At the r2SCAN meta-GGA level, an Al-on-Zn substitution (Al_Zn) (site 4 of 5) in 15R-SZn (site fraction 1/20) shows a unit cell dimension a of 3.823 angstrom, a unit cell dimension c of 46.66 angstrom, an average of the 4 shortest interatomic distances from the doping site of 2.286 angstrom and an atomic volume change ΔΩ/Ω_0 of 0.580 %. At the r2SCAN meta-GGA level, a (110)-oriented surface of pyrite-type O₂Ru (6.8 Å thin film) shows a vacuum work function of 4.95 eV. Measurements on O2Ru (P42/mnm) find a work function of 5 eV (approximate, electrode). According to SevenNet-l3i5+D3(BJ) (machine-learned potential), a sheet of Ga4SeS3 has a mixing energy relative to isostructural GaSe and GaS sheets of 3.255 meV per atom. At the SevenNet-l3i5 (machine-learned potential) level, Al₃AsInPSb₂ (Cm, No. 8) shows a G_H of 24.42 GPa, a polycrystalline Young's modulus (Hill) of 64.12 GPa and a highest zone-center phonon frequency of the computed cell of 358.0 cm-1. According to SevenNet-0 (machine-learned potential), a (0001)-oriented surface of Mo₂Nb (P3̄m1, No. 164) (8.4 Å thin film) has a surface energy per unit area of 3.18 J/m². According to DFT (PBE), a (100)-oriented surface of CHf₂N (C2/m, No. 12) (4.9 Å thin film) has a vacuum work function of 3.52 eV. According to GFN1-xTB (tight binding), N substituting for S in Mo2SSe3 (P3m1) (1 in 4) (remark: doubtful: it relaxed to a cell whose proportions differ from the given one's by over 8%) has a calculated HOMO-LUMO energy gap ΔE_HL of 0.000 eV. At the DFT (PBE) level, an As-on-Te substitution (As_Te) in SeTeW (P6₃mc, No. 186) (site fraction 1/8) (remark: doubtful: it includes the strain energy of another functional's geometry) shows a substitution energy E_sub of 0.61 eV.